compound & space group & system & method & remark & surface energy [J/m²] & measured \\
\hline
NaPb & P4/mmm & (110) slab, 11.9 Å thick & PBE+SOC & doubtful: it includes the strain energy of another functional's geometry & 0.31 & - \\
ordered PbSe0.5Te0.5 & R-3m & (11-20) slab, 8.9 Å thick & GGA-PBE & doubtful: it includes the strain energy of another functional's geometry & 0.24 & - \\
YInN2 & R-3m & (11-20) slab, 3.4 Å thick & GGA-PBE & - & 1.37 & - \\
YScInN3 & Imm2 & (010) slab, 7.1 Å thick & GGA-PBE & - & 0.90 & - \\
ordered Zr0.5Ti0.5O2 & Pc & (010) slab, 9.9 Å thick & GGA-PBEsol & - & 0.92 & - \\
HfTiSi4 & F222 & (110) surface, 8.5 Å film & GGA-PBE & doubtful: it includes the strain energy of another functional's geometry & 2.11 & - \\
ordered Sn0.5Ge0.5O2 & P2_1/c & (010) slab, 9.3 Å thick & rigid-ion Morse (force field) & - & 2.09 & - \\
hexagonal close-packed Rh & - & (0001) slab, 6.6 Å thick & DFT-LDA & doubtful: it includes the strain energy of another functional's geometry & 2.67 & - \\
In & P6_3/mmc & (10-10) slab, 8.6 Å thick & PET-OMat-S (machine-learned potential) & - & 0.24 & In (I4/mmm): mean surface energy 0.63 J/m² (generally measured just below melting point) \\
LiBeAs & P4/nmm & (001) surface, 18.2 Å film & DFT-LDA & - & 0.42 & - \\
SrCu2O3 & Pmmn & (100) slab, 8.0 Å thick & SevenNet-0 (machine-learned potential) & - & 0.73 & - \\
Sr2ZrTiO6 & I4/m & (100) slab, 8.4 Å thick & PET-OMAD-S (machine-learned potential) & - & 1.12 & - \\
wilkmanite (Ni3Se4) & C2/m & (110) slab, 10.4 Å thick & GGA-PBEsol & doubtful: it includes the strain energy of another functional's geometry & 0.73 & - \\
CoNiGeSi & P4mm & (110) slab, 4.4 Å thick & PET-OMat-S (machine-learned potential) & - & 0.94 & - \\
LiSiNO & Pca2_1 & (100) slab, 13.0 Å thick & GGA-PBEsol & - & 1.68 & - \\
hcp Al & P63/mmc & (10-10) surface, 12.3 Å film & GGA-PBE & - & 0.80 & Al (Fm-3m): mean surface energy 1.14 J/m² (at 23-32% of melting temperature, possibly oxidized surface, void annealing) \\
InSb & Pmmn & (010) slab, 9.1 Å thick & DFT-LDA & doubtful & 0.47 & - \\
CdZn3O4 & P3m1 & (11-20) surface, 5.0 Å film & DFT-LDA & doubtful: it includes the strain energy of another functional's geometry & 1.04 & - \\
AlNO4 & P2_1 & (100) slab, 11.6 Å thick & PBE+D3 & - & -0.43 & - \\
CdSe & Fm-3m & (001) slab, 14.2 Å thick & PET-OMat-S (machine-learned potential) & - & 0.23 & - \\
In3AsSb2 & I-4m2 & (100) slab, 9.2 Å thick & PET-OMat-S (machine-learned potential) & - & 0.37 & - \\
HgS & P63mc & (10-10) surface, 3.6 Å film & revTPSS & doubtful: it includes the strain energy of another functional's geometry & 0.14 & - \\
Pd4S & P-421c & (100) surface, 5.1 Å film & PET-MAD-S 1.6 (machine-learned potential) & - & 1.05 & - \\
Mo4Re & C2/m & (100) slab, 19.1 Å thick & MACE-MPA-0 (machine-learned potential) & - & 2.96 & - \\